Simulation summary

Calculations on GeSi5 (space group C2/m) with revTPSS (remark: doubtful: it includes the strain energy of another functional's geometry) yield an E_form of 0.00 eV atom⁻¹.
Calculations on HgLaScCd intermetallic (space group F-43m) with hybrid DFT (HSE06) (remark: without LO-TO splitting) yield a highest Γ-point phonon frequency of 141 1/cm.
With HISS+SOC, we obtain for HfNa2SeO6 (space group R-3) a calculated Eg (direct) of 5.338 eV, a hole effective mass (harmonic mean over directions) of 2.206 mₑ, an arithmetic mean of the Voigt and Reuss shear moduli of 95.72 GPa, an E_VRH of 242.8 GPa, a stiffness matrix element C11 of 325.3 GPa and a stiffness matrix element C12 of 100.5 GPa.
Calculations on TiNiCoAl intermetallic (space group F-43m) with PET-OMat-S (machine-learned potential) yield a cell volume per atom of 12.6 Å3/atom.